Calculated properties

[PET-OMat-S+D3(BJ) (machine-learned potential)] Li2HgI4 (space group I-4): bulk elastic modulus = 15 GPa
[GGA-PBE] orthorhombic CsCu2I3 (space group Cmcm): calculated direct gap E_g,dir = 2.055 eV